Q: What does r²SCAN give for orthorhombic Ca3ZnO4 [Cmmm]?
A: The computed widest band gap in the vicinity of the Fermi level is 3.616 eV and the computed gap between the highest occupied and lowest unoccupied levels is 3.616 eV.

Task: estimate the r²SCAN+SOC result for the (11-20) surface of trigonal HfTa3C2As2 [P3m1] (6.6 Å thick).
Answer: D(E) averaged from about 0.2 eV below to about 0.2 eV above E_F 0.483 states/eV per atom

Task: estimate the LDA result for the (100) surface of tetragonal MgIrZn2 [I4/mmm] (3.8 Å thick).
Answer: work function 2.9 eV

Task: estimate the r²SCAN result for neutral antisite Bi on the Te sublattice (BiTe) (site 2 of 2) in rhombohedral Sc8Bi3AsTe4 [R-3m] (32-atom host supercell, chemical potentials taken from the elemental phases).
Answer: formation energy 0.9 eV

Task: estimate the rev-vdW-DF2 result for the (10-11) surface of rhombohedral MgRh2Bi4 [R-3m] (11.6 Å thick) (remark: doubtful: it includes the strain energy of another functional's geometry).
Answer: γ_surf 0.8 J m-2

Task: estimate the r²SCAN result for monoclinic K2Na2Zn3CdBi2Sb2 [Cm].
Answer: volume 29 Å³/atom

Q: What does r²SCAN give for monoclinic Cd2Zn6Se5STe2 [Cm]?
A: The formation energy per atom is -0.7 eV per atom.

Q: What does r²SCAN+SOC give for Ge substituting for Al (site 1 of 3) in Ru2Ni3PtAl6 [P4/mmm] (16.7% Ge)?
A: The D(E) averaged from about 0.4 eV below to about 0.4 eV above E_F is 0.403 states/eV per atom.

Task: estimate the GGA-PBEsol result for the (0001) surface of hexagonal CrCo3 [P63/mmc] (5.9 Å thick) (remark: doubtful).
Answer: γ_surf 2.9 J m-2

Task: estimate the GGA-PBEsol result for orthorhombic SrAu2SiSe4 [I222].
Answer: hole eff. mass (directional harmonic avg.) 0.366 m_0, Hill shear modulus 8.74 GPa, polycrystalline Young's modulus (Hill) 24.02 GPa, ν_H 0.375 and v_L (polycrystal) 2.540 km/s

Task: estimate the r²SCAN+SOC result for Ga at the Ge position (GaGe) in tetragonal Mg2AgGeTe4 [I-42m] (1 out of 5).
Answer: D(E) averaged from about 0.4 eV below to about 0.4 eV above E_F 0.249 states/eV per atom

Q: What does r²SCAN give for triclinic Ag7Al3 [P-1] (remark: doubtful: it includes the strain energy of another functional's geometry)?
A: The formation energy per atom is 0.0 eV per atom.

Task: estimate the GGA-PBEsol result for Pd at the Au position (PdAu) in orthorhombic AuAg2 [Fddd] (1 out of 8).
Answer: ΔE_sub -0.1 eV

Task: estimate the GAM result for orthorhombic Ti6VRh5 [Cmmm] (remark: doubtful: it includes the strain energy of another functional's geometry).
Answer: formation energy per atom -0.6 eV per atom

Q: What does r²SCAN give for the (11-20) surface of rhombohedral Sc2Zr3Zn2 [R3m] (7.2 Å thick)?
A: The work function is 3.8 eV.

Task: estimate the HSE06 result for a neutral vacancy on the Sc sublattice (VSc) in hexagonal ScAgGa [P-6m2] (36-atom host supercell, chemical potentials taken from the elemental phases) (remark: doubtful: it includes the strain energy of another functional's geometry).
Answer: formation energy 2.5 eV